Ruddlesden-Popper Sr2ZrO4 in I4/mmm by PET-MAD-S 1.6 (machine-learned potential) => volume 15.5 Å³/atom
ordered Ta0.75Nb0.25C in #12, uniaxial [001] strain of -0.5% by PBE => volume 11.2 Å³/atom